- W2CrSe4Te2 (P3m1), +1.5% biaxial strain in the (0001) plane: r2SCAN+rVV10 unit-cell edge length a 3.402 angstrom, c lattice constant 20.66 angstrom, ρ 7.947 g/cm3, nearest-neighbor distance averaged over all atoms 2.571 angstrom, shortest Cr–neighbor distance in the first coordination shell 2.604 angstrom, maximum first-shell bond length around chromium 2.604 angstrom